Simulation summary

Compound, Symmetry, System, Functional, Result
Zn3Ni2PtZr3, P31m, "neutral Zn-on-Zr antisite defect, 27-atom simulation cell, with respect to the elemental phases", MACE-MPA-0 (machine-learned potential), E_form 1.47 eV
open-framework elemental silicon (Si24), Cmcm, "Cl on a lattice site (site 1 of 3), substituted fraction x = 1/60", TM, calculated gap between the highest occupied and lowest unoccupied levels 0.000 eV